First-principles data

Compound & Case & Functional & Remark & ΔE$_{seg}$ (reference: solute at its most stable site in bulk Mo, negative = favourable) [eV] \\
\hline
interstitial S at the asymmetric 52.2° grain boundary (3 -4 0)/(2 -11 10) (Σ75) in bcc Mo & site ranked 1 of 93 from the most stable by a learned potential, 0.67 solute atoms per nm² & DFT (r2SCAN) & not checked against measurements & -3.06 \\